DFT results

Within r2SCAN+rVV10, CsK2TcBr8 [P2/m] is found to have a convex hull distance ΔE_hull of 44 meV atom⁻¹, an E_coh of 3.04 eV/atom and a ρ of 4.13 g/cm3. monoclinic Rb3In2I5 [C2/m, no. 12] was studied in r2SCAN+rVV10, where its average partial charge on rubidium by Bader partitioning equals 0.82 e, its average partial charge on indium by Bader partitioning equals 0.64 e and its average partial charge on iodine by Bader partitioning equals -0.75 e. Within r2SCAN, NbV3Mo2 [P4/mmm] is found to have a L* of 82, a CIELAB a* (+ red, − green) of -1, a yellowness (b*) of 4 and a metric chroma C*_ab of 4. monoclinic Sr2AmSbO6 [P21/c, no. 14] was studied in HSE06, where its computed direct band gap equals 3.07 eV.